crystal & space group & experiment & functional & enthalpy of formation [eV atom⁻¹] \\
\hline
cubic Hf3TaC & No. 221 & - & SOGGA & -0.23 \\
tetragonal LiHg2TlSe4 & No. 121 & - & TM & -0.36 \\
SiC & P-6m2 & SiC (phase not stated): formation enthalpy = -65.3 kJ/mol (298 K) & RPA@r²SCAN & 1.13 \\
hexagonal LaLuNi6Cu4 & No. 191 & - & GGA-PBEsol & -0.25 \\